First-principles data

DFT-r2SCAN gives Ba2Cu(OH)6 in P21/c (remark: without LO-TO splitting) a highest zone-center phonon frequency of 3709 cm⁻¹. r2SCAN+U and HSE06 predicts that BaMn(BO3)2 in R-3 has a static dielectric constant of 10.9. DFT-r2SCAN predicts that Ca2Ga2O5 in Ima2, no. 46 (remark: signs depend on the cell's orientation) has a Pockels coefficient (r33) of -2.25 pm/V, a Pockels coefficient (r13) of 0.91 pm/V, a Pockels coefficient (r51) of 0.89 pm/V, a Pockels coefficient (r23) of 0.52 pm/V and a Pockels coefficient (r42) of 0.36 pm/V. DFT-r2SCAN predicts that CaNbO4 in P-1, no. 2 has a mean on site force constant (Ca) of 121 N/m, a mean on site force constant (Nb) of 571 N/m and a mean on site force constant (O) of 232 N/m. r2SCAN+rVV10 gives Ba4BiPO in I4mm a nearest neighbours (Ba–O) of 2.54 Å, a nearest neighbours (Ba–P) of 3.21 Å and a nearest neighbours (Ba–Bi) of 3.55 Å. r2SCAN+rVV10 predicts that Ba3LaInSe6 in R-3c, no. 167 (at T = 600 K) has a median free path (heat carriers) of 9.2 nm, a median speed (heat carriers) of 1.9 km/s and a median lifetime (heat carriers) of 4.4 ps. r2SCAN+U predicts that BiMnSbO6 in P-31c has a mean phonon frequency (Bi) of 90 cm-1, a mean phonon frequency (Mn) of 345 cm-1, a mean phonon frequency (Sb) of 234 cm-1 and a mean phonon frequency (O) of 445 cm-1. DFT-r2SCAN gives Zn2(AsO4)(OH) in Pnnm a vibrational free energy (50 K) of 96 meV/atom, a vibrational free energy (100 K) of 94 meV/atom, a vibrational free energy (200 K) of 84 meV/atom, a vibrational free energy (298 K) of 68 meV/atom, a vibrational free energy (600 K) of -15 meV/atom and a vibrational free energy (1000 K) of -178 meV/atom. DFT-r2SCAN predicts that Pt5ZnP in P4/mmm, no. 123 has a percent change of axes for 1 percent of volume (a) of 0.32 and a percent change of axes for 1 percent of volume (c) of 0.37. DFT-r2SCAN gives molybdenum trioxide in Pc, no. 7 (at T = 300 K) a cubic forces at classical thermal displacements percent of harmonic of 14, a four phonon percent of heat carrying phonons scattering of 10 and a tunnelling percent of conductivity of 10. r2SCAN+U gives HfMoO4 in I4_1/amd, no. 141 a magnetisation of 0.37 T. HSE06 with spin–orbit coupling predicts that electron carriers in LaPdScSe3 in P2_1/m, no. 11 has a Seebeck coefficient at 600 K (doping 1e+18 per cm³) of -91 μV/K, a Seebeck coefficient at 600 K (doping 1e+19 per cm³) of -226 μV/K and a Seebeck coefficient at 600 K (doping 1e+20 per cm³) of -132 μV/K. r2SCAN+rVV10 and r2SCAN predicts that GaTe in R3m has an elastic constant (C11) of 81.8 GPa, an elastic constant (C12) of 20.7 GPa, an elastic constant (C13) of 9.6 GPa, an elastic constant (C33) of 27.6 GPa, an elastic constant (C44) of 9.6 GPa and an elastic constant (C14) of 2.6 GPa. DFT-r2SCAN gives scheelite-type sodium perrhenate a calculated least direct gap with spin-orbit coupling of 4.01 eV. HSE06 with spin–orbit coupling gives PtS2 in R-3m a undoped carriers of each sign (900 K) of 8.3e+15 per cm³. r2SCAN and r2SCAN+rVV10 predicts that AgInP2Se6 in P-31c, no. 163 has a highest polar longitudinal frequency of 446 cm-1. DFT-r2SCAN predicts that C11b Hf2Cu has a plasma energy (a) of 3.8 eV and a plasma energy (c) of 3.0 eV. r2SCAN+rVV10 predicts that RbFeS2 in C2/c has a rms displacement at 298 K (S, a) of 0.136 Å, a rms displacement at 298 K (S, b) of 0.141 Å and a rms displacement at 298 K (S, c) of 0.117 Å. DFT-r2SCAN predicts that LaSc3S6 in P2_1/m, no. 11 (at T = 600 K) has a cubic forces at classical thermal displacements percent of harmonic of 23, a four phonon percent of heat carrying phonons scattering of 9 and a tunnelling percent of conductivity of 24. DFT-r2SCAN gives cubic yttrium oxyfluoride in F-43m, no. 216 (at T = 600 K) a lattice thermal conductivity of 6.6 W/(m K), an isotopically pure lattice thermal conductivity of 6.6 W/(m K), a lattice thermal conductivity in 100 nm grains of 5.3 W/(m K), a lattice thermal diffusivity of 2.2 mm²/s, an isochoric heat capacity of 3.03 MJ/(m³ K) and a heat capacity weighted anharmonic linewidth percent of frequency of 5.3. r2SCAN+rVV10 predicts that ScSbSe3 in R3m has an energy above hull of 41 meV/atom, a cohesive energy of 4.11 eV/atom, a density of 5.26 g/cm³ and a formation energy with spin-orbit coupling of -1.087 eV/atom. DFT-r2SCAN predicts that ZnRhF6 in P-31c, no. 163 has a mean phonon frequency (Zn) of 175 cm-1, a mean phonon frequency (Rh) of 279 cm-1 and a mean phonon frequency (F) of 303 cm-1. r2SCAN and HSE06 gives Gd2MoO6 in I4_1/acd, no. 142 a strongest infrared line of 751 cm-1, a strongest infrared line's intensity of 2147 km/mol, a total infrared intensity of 7792 km/mol and a highest polar longitudinal frequency of 921 cm-1. DFT-r2SCAN predicts that wolframite-type scandium tantalate has a highest phonon frequency of 835 cm-1, a highest longitudinal phonon frequency at gamma of 835 cm-1, a mean phonon frequency of 380 cm-1, a Debye temperature of the mean phonon frequency of 729 K, a widest phonon gap of 0 cm-1 and a zero point energy of 70.7 meV/atom.